Formula, Symmetry, System, Functional, Result, measured
K₂V₃O₈, P4bm, -, r2SCAN+U, ρ 2.87 g/cm³; decomposition energy ΔE_d (compound minus competing phases) -17 meV/atom, -
Yb₃YMg₃Al, R-3m, -, DFT (r2SCAN), ρ 5.46 g/cm³; cohesive energy per atom 2.54 eV per atom; DOS(E_F) 0.836 per eV per atom, -
α-PbO2-type SnO2, Pbcn, -, hybrid DFT (HSE06), magnetic moment per atom 0.00 Bohr magnetons per atom, -
TiSnS₃, Pnma, -, r2SCAN+rVV10, formation energy -1.03 eV per atom, -
WTe₂, P2₁/m, -, r2SCAN+D4, ρ 8.86 g/cm³; decomposition energy ΔE_d (compound minus competing phases) 12 meV/atom; DOS(E_F) 0.14 per eV per atom, "WTe2 (orthorhombic, Pmn21): density = 9.44 g/cm³"
Ca₂YRuO₆, P2₁, -, hybrid DFT (HSE06), electronic band gap at the HSE06 level 2.76 eV, -
Ca₂PtSi, Amm2, -, DFT-PBE, formation energy -0.78 eV per atom, -
KBaAu3Sb2, R-3m, no spin, r2SCAN+rVV10, ρ 7.85 g/cm³; cohesive energy per atom 3.49 eV per atom; DOS(E_F) 0.03 per eV per atom, -